First-principles data

Within r2SCAN+D3(BJ), BiSbSe3 (R3m, rhombohedral) is found to have a ΔHf of -0.4 eV/atom.